Calculated properties

Ta11RuSi24 [C2], (021) surface; r²SCAN; surface energy per unit area: 2.17 J/m^2
Li₂CuGa₂ (0001) [R3̄m]; r²SCAN; surface energy per unit area: 0.52 J/m^2
LiAg15Al16Se8S24 [P1], (1-10) surface; r²SCAN; surface energy per unit area: 0.58 J/m^2
Ni₄Pb₃Sn (1 0 2) [Pmmn], NM calculation; r²SCAN; surface energy per unit area: 0.97 J/m^2
ZrGa₂ (1 1 6) [I4₁/amd]; r²SCAN+rVV10; surface energy per unit area: 1.58 J/m^2
Sc₂CuGa₈ (1 0 0) [P4/mmm]; r²SCAN; surface energy per unit area: 0.97 J/m^2
ordered In₀.₅Al₀.₅Bi (1 0 1) [I4̄2d]; GGA-PBEsol; surface energy per unit area: 0.42 J/m^2
ErAuGe [P63mc], (10-11) surface; r²SCAN; surface energy per unit area: 1.37 J/m^2
Cr₃GeN (1 0 0) [P4̄2₁m]; r²SCAN; surface energy per unit area: 1.56 J/m^2
PtO (2 1 1) [P4₂/mmc]; r²SCAN; surface energy per unit area: 1.20 J/m^2
CaLaAl [P63/mmc], (10-13) surface; r²SCAN; surface energy per unit area: 0.93 J/m^2
CO2 [R-3c], (01-12) surface; r²SCAN+rVV10; surface energy per unit area: 0.12 J/m^2
BaSrZnTeO6 [F-43m], (111) surface, another cut; r²SCAN (remark: may be polar); surface energy per unit area: 1.54 J/m^2
Ag16Al15BSe8S24 [P1], (110) surface; r²SCAN; surface energy per unit area: 0.54 J/m^2
Hf2NbGe2 [P4/mbm], (210) surface; r²SCAN+rVV10; surface energy per unit area: 2.53 J/m^2
MnRh₂O₄ (1 1 1) [Fd3̄m]; r²SCAN+U; surface energy per unit area: 1.63 J/m^2